{"formula": "(001) surface of SnF4", "case": "reaction Sn(PEt3)* + 4 F* → Sn vacancy + SnF4(PEt3)(g) at a top Sn atom (originally bonded to 6 F), 1.65 nm² surface cell", "xc": "rev-vdW-DF2//r2SCAN+rVV10", "remark": "not checked against measurements; a state may be metastable", "desorption energy of the volatile etch product [eV]": 4.51}
{"formula": "α-AlF3 (01-12) surface with one additional AlF3 unit on it", "case": "reaction Al(en)* + 3 F* → AlF3(en)(g) (en = ethylenediamine) at the added Al atom (originally bonded to 5 F), 1.92 nm² surface cell", "xc": "rev-vdW-DF2//r2SCAN+rVV10", "remark": "not checked against measurements", "desorption energy of the volatile etch product [eV]": 3.82}
{"formula": "surface-fluorinated monoclinic ZrO2(-111) (F coverage: 18.0 atoms/nm²)", "case": "reaction Zr(OiPr)3* + F* → Zr vacancy + ZrF(OiPr)3(g) at a top Zr atom (originally bonded to 6 F; already out on the surface, 6.4 Å from its lattice site), for a reconstructed variant of the surface, lateral cell area 1.33 nm²", "xc": "rev-vdW-DF2//r2SCAN+rVV10", "remark": "not checked against measurements; includes a rearrangement of the surface; the surface has many rebuilt forms, and lower ones may exist; the surface is metastable, as it has a lower form", "desorption energy of the volatile etch product [eV]": 3.04}
{"formula": "(0001) surface of fluorinated α-Al2O3, 10.2 F atoms/nm²", "case": "reaction Al(NMe3)* + 3 F* → Al vacancy + AlF3(NMe3)(g) at a top Al atom (originally bonded to 3 F and 3 O), for a reconstructed variant of the surface, lateral cell area 1.37 nm²", "xc": "HSE06-D3(BJ)//r2SCAN+rVV10", "remark": "not checked against measurements; a state may be metastable; the surface has many rebuilt forms, and lower ones may exist", "desorption energy of the volatile etch product [eV]": 4.35}
{"formula": "fluorine-terminated bixbyite-type In2O3(111) with a F surface density of 3.4 nm⁻²", "case": "reaction In(OH)2* + F* → In vacancy + InF(OH)2(g) at a top In atom (originally bonded to 3 O and 3 F), 1.78 nm² surface cell", "xc": "r2SCAN+rVV10", "remark": "not checked against measurements", "desorption energy of the volatile etch product [eV]": 6.81}
{"formula": "(10-14) surface of MnCl2", "case": "reaction Mn(CNCH3)* + 2 Cl* → Mn vacancy + MnCl2(CNCH3)(g) at a top Mn atom (originally bonded to 5 Cl), 1.58 nm² surface cell", "xc": "RPBE//r2SCAN+rVV10", "remark": "not checked against measurements", "desorption energy of the volatile etch product [eV]": 0.82}
{"formula": "clean MgO(100) surface", "case": "reaction Mg(dmae)2* + 2 H* (on O) → Mg vacancy holding 2 H + Mg(dmae)2(g) (dmae = 2-dimethylaminoethoxide) at a top Mg atom (originally bonded to 5 O), 1.41 nm² surface cell", "xc": "r2SCAN+rVV10", "remark": "not checked against measurements; a state may be metastable; crowded by its periodic images", "desorption energy of the volatile etch product [eV]": 3.57}
{"formula": "beta-ZrF4 (-111)", "case": "reaction ZrH4* → Zr vacancy + ZrH4(g) at a top Zr atom (originally bonded to 6 F), 1.80 nm² surface cell", "xc": "r2SCAN+rVV10", "remark": "not checked against measurements", "desorption energy of the volatile etch product [eV]": 4.39}
{"formula": "CuBr(110)", "case": "reaction Cu(hfac)* → Cu vacancy + Cu(hfac)(g) at a top Cu atom (originally bonded to 3 Br), 1.78 nm² cell", "xc": "RPBE//r2SCAN+rVV10", "remark": "not checked against measurements; a state may be metastable; the whole slab distorted, so it may not be the real surface", "desorption energy of the volatile etch product [eV]": 0.15}
{"formula": "(10-10) surface of LaCl3", "case": "reaction La(OH)3* → La vacancy + La(OH)3(g) at a top La atom (originally bonded to 8 Cl), 1.96 nm² surface cell", "xc": "r2SCAN+rVV10", "remark": "not checked against measurements", "desorption energy of the volatile etch product [eV]": 5.75}
{"formula": "clean CoO(100) surface", "case": "reaction CoCl2(py)2* + 2 H* (on O) → Co vacancy holding 2 H + CoCl2(py)2(g) (py = pyridine) at a top Co atom (originally bonded to 5 O), 1.42 nm² surface cell", "xc": "rev-vdW-DF2//r2SCAN+rVV10", "remark": "not checked against measurements; a state may be metastable; a structure isn't fully relaxed; its electronic state is in doubt", "desorption energy of the volatile etch product [eV]": 2.14}
{"formula": "(10-14) CoCl2 with one additional CoCl2 unit", "case": "reaction Co(THF)* + 2 Cl* → CoCl2(THF)(g) at the added Co atom (originally bonded to 4 Cl), 1.49 nm² surface cell", "xc": "RPBE//r2SCAN+rVV10", "remark": "not checked against measurements; its electronic state is in doubt", "desorption energy of the volatile etch product [eV]": 0.18}